R-3m PtCoO2(01-12) on P3121 BaZnO2(01-12) / r²SCAN+rVV10 with HSE06 band edges (remark: this method failed a lab check: a barrier's change between two metals on one substrate) / electron Schottky barrier 1.60 eV / hole Schottky barrier 2.38 eV
amorphous Ba₀.₅Si₀.₅O₁.₂₉N₀.₁₄ deposited on GaN / dielectric-dependent PBE0 (remark: a learned potential made the glass) / calculated insulator bandgap Eg 5.947 eV
hexagonal MoP(0001) on top of tetragonal NdSF(001) / r²SCAN+rVV10 / minimum distance across the interface d_min 2.39 Å / potential step due to the interface dipole -0.49 eV
Fd-3m CoAl2O4(110) on P-4m2 InGaSb2(100) [zincblende (110)] / r²SCAN+rVV10 with HSE06 band edges / valence band step from InGaSb₂ to CoAl₂O₄ -2.64 eV / conduction band step from InGaSb₂ to CoAl₂O₄ 2.34 eV
Cmcm InI(010) on Fm-3m CaSe(100) / r²SCAN+rVV10 with HSE06 band edges / valence band step from CaSe to InI 0.58 eV / conduction band step from CaSe to InI -0.85 eV
amorphous HfO₂/crystalline Nb₃Pb interface, with 4.5 O/nm² at the interface / r²SCAN with HSE06 band edges (remark: a learned potential made the glass; doubtful) / hole Schottky barrier 3.828 eV
orthorhombic NiB(010) on top of cubic BaZrO₃(100) / r²SCAN+rVV10 (remark: this method failed a lab check: work of separation) / W_sep 1.87 J m⁻²
Nb3Ga2 on N-terminated diamond(001) / r²SCAN / interfacial energy σ 2.87 J m⁻²
cubic TiW(110) [bcc (110)] on top of monoclinic SrBi₂O₄(100) / r²SCAN+rVV10 (remark: this method failed a lab check: work of separation) / W_sep 2.20 J m⁻²
boron replacing germanium or silicon at the interface of Ti₅Si₃(0001) on Si₀.₅Ge₀.₅(111), areal density 1.88 × 10¹⁴ cm⁻² / HSE06 (remark: another sort of site lies lower; the contact is strongly strained; an idealized interface; the same calculation in r2SCAN failed its lab check) / E_rel (Si site, Si₀.₅Ge₀.₅ interior, main interface site = 0) 1.50 eV / relative energy (substituting for Si in atomic layer 3 of Si₀.₅Ge₀.₅, vs. main interface site) 0.83 eV / site energy when replacing silicon in the second atomic layer of Ti₅Si₃, with the main interface site taken as zero 0.00 eV / E_rel (Si site, Ti₅Si₃ interior, main interface site = 0) 2.30 eV
film of hexagonal Co(0001) on tetragonal CdZnTe₂(100) [zincblende (110)] / r²SCAN+rVV10 with HSE06 band edges (remark: this method failed a lab check: a barrier's change between two metals on one substrate) / electron Schottky barrier 0.46 eV / hole Schottky barrier 1.07 eV
amorphous HfO₂/SbSr interface / r²SCAN (remark: a learned potential made the glass; this method failed a lab check: effective work function on HfO₂) / WF_eff 3.493 eV
GeI₂/HfS₃ bilayer / HSE06 with r²SCAN's spin-orbit shift / calculated Eg(HfS₃) 1.937 eV / calculated Eg(GeI₂) 2.665 eV
Ca5Ag3 on Ge(001) / r²SCAN with HSE06 band edges (remark: this method failed its lab check) / electron Schottky barrier 0.20 eV / hole Schottky barrier 0.45 eV
cubic InSb(110) on top of cubic ZnAl₂O₄(110) / r²SCAN+rVV10 / W_sep 0.58 J m⁻² / minimum distance across the interface d_min 2.12 Å / potential step due to the interface dipole -0.30 eV
tetragonal Ba₂SnO₄(001) grown on 6H SiC(101̄0) / r²SCAN+rVV10 with HSE06 band edges / valence band step from SiC to Ba₂SnO₄ -2.06 eV / conduction band step from SiC to Ba₂SnO₄ -0.55 eV
tetragonal CaGeN₂(001) grown on monoclinic As₂Te₃(001) / r²SCAN+rVV10 with HSE06 band edges / valence band step from As₂Te₃ to CaGeN₂ -0.46 eV / conduction band step from As₂Te₃ to CaGeN₂ 2.89 eV
P6/mmm BaAg5(11-21) on Cmc21 Si2N2O(110) / r²SCAN+rVV10 with HSE06 band edges (remark: this method failed a lab check: a barrier's change between two metals on one substrate) / electron Schottky barrier 3.94 eV / hole Schottky barrier 2.71 eV
tetragonal Gd₂BiO₂(001) on top of orthorhombic BaNb₂O₆(021) / r²SCAN+rVV10 (remark: this method failed a lab check: work of separation) / W_sep 1.07 J m⁻²
β-gallia-type Al₂O₃(100)/Ti(0001) interface / r²SCAN+rVV10 with HSE06 band edges / electron Schottky barrier 1.77 eV
tetragonal ZnSnP₂(100) on top of tetragonal MgSiAs₂(001), lattice match 3 / r²SCAN+rVV10 / closest atomic contact across the interface 2.26 Å
Al(111) on SrF2(111) (fluorite structure) / r²SCAN+rVV10 with HSE06 band edges / electron Schottky barrier 2.09 eV
amorphous HfSiO₄/crystalline W₃Nb interface, with 2 O/nm² at the interface / r²SCAN (remark: a learned potential made the glass) / metal work function after separation from the dielectric 4.735 eV / unrelaxed work of separation 1.714 J m⁻²
β-(Al₀.₁₂₅Ga₀.₈₇₅)₂O₃/β-Ga₂O₃, (001) orientation, at the in-plane lattice constant of β-Al₀.₂₅In₀.₂₅Ga₁.₅O₃ / a dielectric-dependent hybrid + SOC / conduction band step from β-(Al0.125Ga0.875)2O3 to β-Ga2O3 -0.172 eV / calculated Eg(β-(Al0.125Ga0.875)2O3) 5.055 eV / calculated Eg(β-Ga₂O₃) 4.896 eV